DFT results

formula & symmetry & system & theory & lattice constant a [Å] & density [g/cm³] & mean distance to the nearest neighbour [Å] & mean distance from the S site to its 6 nearest neighbours [Å] & measured \\
\hline
cubic GeS & Fm-3m & at 2 GPa & DFT (PBEsol) & 5.284 & 4.714 & 2.642 & 2.642 & GeS (amorphous) at ambient pressure: density = 3.31 g/cm³ (freshly precipitated powder) \\